At the HSE06 level, the vacancy-Mg pair (V_N–Mg_B) in hexagonal BN (at the measured lattice, charge -1, spin 1/2, about Cs symmetry, nucleus: B with 3 N at 1.43 Å, 2.42 Å from the atom with the most spin) (remark: in a test radical the isotropic part was over 25% off the all-electron value) shows an a_iso(¹¹B) of 3.75 MHz and a dipolar hyperfine coupling T of ¹¹B (A∥ = a_iso + 2T) of 3.08 MHz.